Simulation summary

## CH2NH adsorbed on Al/Cu-terminated η2-CuAl(001) (axes b < c < a)
detailed balance with unit sticking on r2SCAN+rVV10//rev-vdW-DF2 results
remark: the same calculation in rev-vdW-DF2 missed its lab check on binding energies
log10(k_des/s⁻¹) at 200 °C: -4.9
log10(k_des/s⁻¹) at 300 °C: -1.0
log10(k_des/s⁻¹) at 400 °C: 1.8

## Si(CH3)3(N(C(CH3)(NCH3))(CH3)) surface species on the Ni (111) facet
detailed balance with unit sticking on rev-vdW-DF2 results
remark: this method missed its lab check on binding energies
log10(k_des/s⁻¹) at 200 °C: 6.1
log10(k_des/s⁻¹) at 300 °C: 8.8
log10(k_des/s⁻¹) at 400 °C: 10.7

## CH3NH2 on the Al-terminated (10-11) surface of Ni2Al3
detailed balance with unit sticking on RPBE//rev-vdW-DF2 results
remark: the same calculation in rev-vdW-DF2 missed its lab check on binding energies
log10(k_des/s⁻¹) at 200 °C: 8.9
log10(k_des/s⁻¹) at 300 °C: 10.1
log10(k_des/s⁻¹) at 400 °C: 11.0